compound & space group & system & theory & result & lab value \\
\hline
zirconium dioxide & C2/m, No. 12 & - & HSE06 hybrid DFT & electronic permittivity 3.74; lowest optical vibration at Γ 101 cm⁻¹; highest vibration at Γ, with the longitudinal shift 970 cm⁻¹ & ZrO2 (phase not stated): electronic permittivity = 4.84 \\
Ge2Te3 & C2/m & - & HSE06 hybrid DFT & computed least direct gap 1.00 eV & - \\
Sb$_{2}$AsS$_{2}$ & C2/m, No. 12 & - & HSE06 hybrid DFT & computed band gap 0.64 eV & - \\
half-Heusler ScAuSn & F$\bar{4}$3m, No. 216 & - & a thermal average over PBEsol's bands (fitted to HSE06's, with spin-orbit coupling) & holes' conductivity mass on HSE06's bands 0.468 mₑ & - \\
La$_{3}$GaO$_{6}$ & Cmc2$_{1}$, No. 36 & - & r2SCAN meta-GGA & lattice thermal conductivity along a at 300 K by the Boltzmann equation in r2SCAN 3.06 W/(m K); lattice thermal conductivity along b at 300 K by the Boltzmann equation in r2SCAN 2.51 W/(m K); lattice thermal conductivity along c at 300 K by the Boltzmann equation in r2SCAN 3.94 W/(m K); free path beyond which half of the heat is carried at 300 K by the Boltzmann equation in r2SCAN 42.5 nm; mean lattice thermal conductivity with one isotope of each element at 300 K by the Boltzmann equation in r2SCAN 3.17 W/(m K); share of the heat-carrying phonons' scattering that is by four-phonon collisions at 300 K by the Boltzmann equation in r2SCAN 6.4 % & - \\
Fe$_{3}$InSi$_{2}$ & P6/mmm, No. 191 & (20$\bar{2}$1) surface & r2SCAN meta-GGA & work function 4.41 eV & - \\
Sc$_{6}$C$_{2}$O$_{3}$ & C2/m, No. 12 & - & r2SCAN, harmonic & lowest optical phonon at Γ (negative if imaginary) by r2SCAN 205 cm⁻¹; highest phonon at Γ without the LO shift by r2SCAN 605 cm⁻¹; lowest phonon among the waves that double the cell (negative if imaginary) by r2SCAN 120 cm⁻¹; most imaginary phonon (negative, or 0 if there is none) by r2SCAN 0 cm⁻¹; top of the phonon spectrum by r2SCAN 621 cm⁻¹; mean phonon frequency by r2SCAN 340 cm⁻¹ & - \\
Sr$_{2}$Ca$_{2}$As$_{2}$O & I4/mmm, No. 139 & temperature: 300, mass of: Sr, mass: 40.1 & Boltzmann equation in r2SCAN+rVV10, with Sr's mass set to 40.1 & mean lattice thermal conductivity at 300 K by the Boltzmann equation in r2SCAN, with one element's mass changed 5.25 W/(m K); lattice thermal conductivity in its best direction at 300 K by the Boltzmann equation in r2SCAN, with one element's mass changed 5.98 W/(m K); lattice thermal conductivity in its worst direction at 300 K by the Boltzmann equation in r2SCAN, with one element's mass changed 3.79 W/(m K); ratio of the best direction's lattice thermal conductivity to the worst's at 300 K by the Boltzmann equation in r2SCAN, with one element's mass changed 1.58; mean lattice thermal conductivity with one isotope of each element at 300 K by the Boltzmann equation in r2SCAN, with one element's mass changed 5.28 W/(m K); mean width of the phonons, as a share of their frequency, at 300 K by the Boltzmann equation in r2SCAN, with one element's mass changed 1.42 % & - \\